First-principles data

InGe₂Te₃ (Immm)
functional: PET-OMat-S (machine-learned potential)
bulk modulus B: 49 GPa